Simulation summary

r2SCAN molecular dynamics run on pristine TiN(100) after an uptake of 16.8 H atoms nm⁻², recoil ejection of NH3 from the surface, T = 0 K, supercell area 0.71 nm², one trajectory following a 1.636 eV outward normal recoil of the whole NH₃ species, with its N atom 0.49 Å deeper than the topmost atom and 1 N–Ti bond to the surface (remark: may be off, as the trajectory didn't conserve energy well) finished: kinetic energy of the NH3 along the normal (at 13.3 fs) = 1.15 eV, kinetic energy of the NH3 along the normal (at 28.3 fs) = 0.67 eV, kinetic energy of the NH3 along the normal (at 49.3 fs) = 0.38 eV, kinetic energy of the NH3 along the normal (at 76.3 fs) = 0.26 eV, kinetic energy of the NH3 along the normal (at 106.3 fs) = 0.23 eV